First-principles data

Crystal  Symmetry  Functional  Mean atomic volume [Å³/atom]
hexagonal La2Ni2I  P6_3/mmc, No. 194  r2SCAN+rVV10  25.6
A15 Mo3Re  -  PBE  15.7